formula  symmetry  theory  enthalpy of formation [eV atom⁻¹]
SbS<sub>2</sub>  C2/m  r²SCAN+rVV10  -0.26